DFT results

[RPBE] P grain-boundary diffusion in the (10-11)[1-210] symmetric tilt GB of HCP Ru (remark: the same calculation in r2SCAN missed its lab check): segregation energy from its most stable site in bulk Ru (negative if bound) = -1.06 eV